{"compound": "interstitial W atom in a-SiOₓ (x = 1.5)", "system": "in charge state 0, mean value across supercells", "method": "r2SCAN", "remark": "not checked against measurements; the glass is a bond-switching model; an electronic state is unsure", "migration barrier over 10 Å from the lowest-energy site [eV]": 3.54}
{"compound": "an extra Ni atom in amorphous Nb2O5", "system": "charge +2, mean over cells", "method": "r2SCAN+rVV10 on r2SCAN geometries", "remark": "not checked against measurements; a learned potential made the glass", "migration barrier over 10 Å from the lowest-energy site [eV]": 1.24}
{"compound": "Ti atom dissolved interstitially in amorphous Al₂O₃", "system": "in charge state 0, mean value across supercells", "method": "DD-PBE0 on r2SCAN geometries", "remark": "not checked against measurements; a learned potential made the glass; a lower path may be missing; charge or spin leaves the guest in some cells", "migration barrier over 10 Å from the lowest-energy site [eV]": 3.06}
{"compound": "Ir atom dissolved interstitially in amorphous Al₂SiO₅", "system": "in charge state 0, mean value across supercells", "method": "DD-PBE0 on r2SCAN geometries", "remark": "not checked against measurements; a learned potential made the glass", "migration barrier over 10 Å from the lowest-energy site [eV]": 2.12}